| crystal | case | theory | remark | Gibbs free energy barrier at 25 °C (largest rise from the reactants or any preceding minimum) [kJ mol⁻¹] | log10 of the pseudo-first-order Eyring rate constant per bond in s⁻¹ at 25 °C and 1 mol/L etchant |
|---|---|---|---|---|---|
| Si-Si bond-breaking attack of OH⁻(aq) on the Si(SiH$_3$)F$_2$-SiH$_3$ cluster model of silicon | 6 additional explicit H₂O, etchant at 1 mol L⁻¹, associative reaction path | ωB97M-V/C-PCM//B3LYP-D4 | this method missed its lab check; the vibrations don't confirm a saddle | 38.1 | 6.1 |